compound & space group & case & functional & V/N [Å^3/atom] \\
\hline
NbWSe4 & P-6m2 & -1.5% uniaxial strain along [1-100] & rVV10 & 21.9 \\